Simulation summary

Al3Sc (space group Pm-3m, #221), rhenium diffusion via vacancies, on the Al sublattice, in a pair with one Al vacancy by RPBE on r2SCAN geometries (remark: not checked against measurements) -> binding energy of the solute–vacancy pair (positive values mean binding) 0.12 eV
Mo(CH2CHCHCH2)3* → Mo(CH2CHCHCH2)2(CH2CHCCH2)* + H* on Mo(110) precovered with 9.1 NH/nm², supercell area of 1.75 nm² by harmonic transition-state theory on rev-vdW-DF2 (remark: this method missed its lab check on clean surfaces' barriers; an adsorbed state may be short-lived; the layer has a lower arrangement that the search missed; may be too fast, as any rise to the separated fragments isn't counted) -> log10 of the rate constant of the forward reaction in s⁻¹ at 200 °C 8.8, log10 of the rate constant of the forward reaction in s⁻¹ at 300 °C 9.6, log10 of the rate constant of the forward reaction in s⁻¹ at 400 °C 10.1
amorphous InGaZnO4 (a-InGaZnO4), metal atom (of those within 4 Å) whose 1s level changes most at interstitial H (charge +1) by LAK on r2SCAN geometries (remark: such values missed their lab check; a learned potential made the glass; some sites include a lasting rearrangement of the glass) -> mean abs(C_Q) of ⁷¹Ga for 26 sites with Ga as that atom 17.3 MHz, lowest absolute value of e²qQ/h (C_Q) for ⁷¹Ga among 26 such sites occupied by gallium 9.2 MHz, largest magnitude of the ⁷¹Ga quadrupole coupling constant C_Q over 26 sites where the metal is Ga 30.7 MHz, 1σ width of the distribution of ⁷¹Ga quadrupolar coupling magnitudes C_Q over 26 sites where that atom is gallium 5.2 MHz, mean ⁷¹Ga NQCC magnitude C_Q, averaged over the 18 sites bonded to 4 O 17.4 MHz
Ru_3 cluster on α-cristobalite SiO2(101) functionalized with Cl at 4.9 per nm², minimum-energy configuration found, non-reacted with the surface by rev-vdW-DF2 (remark: the same calculation in r2SCAN+rVV10 missed its lab check; may include a change of the surface itself; rests on an intact structure that is metastable against reacting with the surface) -> energy released per atom when isolated adatoms aggregate into the cluster (positive if exothermic) 1.80 eV, reaction energy for cluster(N) → cluster(N−1) + isolated adatom, all adsorbed 3.19 eV